Simulation summary

We ran r2SCAN on the hafnium nickel arsenide Hf2NiAs [P2_1/m] and found that its average DOS within approximately ±0.4 eV of the Fermi level is 0.587 states/eV per atom.
We ran HISS on the (001) facet of americium diiodide [P2_1/c] (7.6 Å thin film) and found that its computed band gap Eg is 2.19 eV.
We ran r2SCAN+rVV10 on the (010) facet of Fe3CoNi6 intermetallic [P2_1/m] (6.0 Å thin film) and found that its average DOS within approximately ±0.2 eV of the Fermi level is 0.729 states/eV per atom, its spin polarization near EF is -59.52 % and its highest spin moment of any atom is 3.216 μB.
When a neutral missing Pu atom in plutonium(III) iodide [Cmcm] (24-site supercell) is calculated with rVV10 (remark: doubtful), the average DOS within approximately ±0.4 eV of the Fermi level is 1.273 states/eV per atom and the spin polarization near EF is 81.59 %.
We ran SevenNet-l3i5 (machine-learned potential) on neutral antisite In on the Ti sublattice in TiIr2In intermetallic [I4/mmm] (32-atom supercell, referenced to the pure elements) and found that its formation energy is 1.81 eV.
We ran LDA on the (010) facet of uranium silver thallium selenide UAg2Tl2Se4 [C2/m] (8.3 Å thin film) and found that its highest spin moment of any atom is 2.090 μB.
When Sb-site Sn in yttrium gallium antimonide YGa2Sb [P4/mmm] (1 in every 8 substituted) is calculated with HSE06, the substitution energy E_sub is 0.17 eV.
When Mg4Pt2PdZn [C2/m] is calculated with PBEsol, the computed band gap Eg is 0.00 eV.
We ran PBEsol on the (001) facet of Mg5Pt2 intermetallic [C2/c] (3.7 Å thin film) and found that its workfunction is 2.93 eV.
We ran WC on the (110) facet of Mg3AuZn2 intermetallic [P4/mmm] (4.7 Å thin film) (remark: doubtful: the cells may differ in a second way, such as a distortion that only some of them made, so their differences needn't come from the stated change) and found that its workfunction is 3.91 eV.
When the (001) facet of rubidium silver sulfide RbAgS3 [C2/c] (14.0 Å thin film) is calculated with HISS, the ionization potential (IP) is 5.39 eV.
When an atomically thin sheet of germanous oxide [Pca2_1] (1L) is calculated with r2SCAN+rVV10, the electron affinity (EA) is 2.49 eV.
When MgCd2Sn3O6 [P1] is calculated with MS-PBEl, the computed largest energy gap near the Fermi level is 1.705 eV and the computed E_LUMO − E_HOMO is 1.705 eV.
We ran PBEsol on Ti-site Pb in magnesium titanium oxide MgTi2O4 [I4_1/amd] (1 in every 8 substituted) (remark: doubtful) and found that its substitution energy E_sub is 5.28 eV.
When the hafnium tin sulfide HfSnS4 [P3m1] is calculated with PBE0, the computed largest energy gap near the Fermi level is 2.674 eV and the computed E_LUMO − E_HOMO is 2.674 eV.
When the (10-10) facet of Al3AsSb2 [P6_3mc] (7.3 Å thin film) is calculated with r2SCAN, the ionization potential (IP) is 5.08 eV.
We ran r2SCAN on Al-site Ag in MnFe2Al intermetallic [Fm-3m] (1 in every 8 substituted) (remark: not the ground state) and found that its average DOS within approximately ±0.4 eV of the Fermi level is 0.949 states/eV per atom, its spin polarization near EF is -49.44 %, its total magnetic moment per cell is 63.62 μB and its highest spin moment of any atom is 2.934 μB.
When the (100) facet of Co3Ag2Cu2 intermetallic [I4mm] (6.6 Å thin film) is calculated with r2SCAN, the workfunction is 4.33 eV.
When CaMgLaAg intermetallic [P4mm] is calculated with r2SCAN, the ΔEf is -0.19 eV per atom.
When Si-site Sb in hafnium silicide Hf5Si3 [P6_3/mcm] (1 in every 12 substituted) is calculated with HSE06, the substitution energy E_sub is 0.85 eV.
We ran OFR2 on a neutral missing Ir atom (8-fold site) in Ir6CoGa5 intermetallic [Immm] (24-site supercell) and found that its average DOS within approximately ±0.4 eV of the Fermi level is 0.387 states/eV per atom, its spin polarization near EF is -12.26 %, its total magnetic moment per cell is 4.405 μB and its highest spin moment of any atom is 1.821 μB.
When Ni-site Cu (site 3 of 4) in RuNi intermetallic [P3m1] (x_Cu = 6.25%) is calculated with optB88-vdW, the average DOS within approximately ±0.4 eV of the Fermi level is 1.305 states/eV per atom.
We ran LDA on Ta-site Hf in lithium tantalum bismuth oxide Li2TaBiO6 [R3] (1 in every 7 substituted) (remark: doubtful) and found that its total magnetic moment per cell is 0.018 μB and its highest spin moment of any atom is 0.001 μB.
When N-site O (site 2 of 4) in Hf2Ti3CN4 [I4mm] (1 in every 20 substituted) is calculated with PBEsol, the substitution energy E_sub is -1.35 eV.
When CsTl4I5 [Immm] is calculated with PBEsol (remark: without LO-TO splitting), the highest Γ-point phonon frequency is 114 cm-1.
We ran PBEsol on the (100) facet of manganese gallium germanide Mn2GaGe [I4mm] (6.8 Å thin film) (remark: doubtful) and found that its average DOS within approximately ±0.2 eV of the Fermi level is 0.615 states/eV per atom, its spin polarization near EF is 41.09 % and its highest spin moment of any atom is 2.971 μB.
We ran MACE-MPA-0 (machine-learned potential) on the bismuth gallium aluminum nitride BiGa2AlN4 [Ama2] and found that its ΔEf is -0.34 eV per atom.
We ran HSE06 on a neutral missing Ba atom in barium palladium bismuth antimonide BaPdBiSb [P2_1/m] (32-atom supercell, referenced to the pure elements) (remark: doubtful: it includes the strain energy of another functional's geometry) and found that its formation energy is 3.58 eV.
When Hf2RuRh intermetallic [Fm-3m] is calculated with BEEF-vdW (remark: doubtful: it includes the strain energy of another functional's geometry), the ΔEf is -0.81 eV per atom.
When the yttrium scandium aluminum nitride YSc2Al3N6 [P2/m] is calculated with PET-MAD-S 1.6 (machine-learned potential), the bulk modulus is 177 GPa.
When the (10-10) surface of Ga2AlSb3 [P63mc] (7.5 Å film) is calculated with TM, the ionization potential (IP) is 4.71 eV.
We ran r2SCAN on the (100) facet of strontium telluride SrTe2 [I4/mcm] (3.5 Å thin film) and found that its surface energy is 0.50 J/m2.